DFT results

When a hydroxyl's O at an O vacancy holding two H (charge +2) in a-InGaZnO4 (cooling rate 270 K/ps) is calculated with HSE06 on r²SCAN geometries (remark: such values missed their lab check; a learned potential made the glass; some sites include a lasting rearrangement of the glass), the mean abs(C_Q) of ¹⁷O over 8 sites is 5.42 MHz, the unsigned ¹⁷O QCC (C_Q), min. over 8 sites is 4.13 MHz, the ¹⁷O NMR quadrupolar coupling magnitude abs(C_Q), highest of 8 sites is 6.23 MHz and the 1σ scatter of absolute ¹⁷O C_Q values over 8 sites is 0.77 MHz.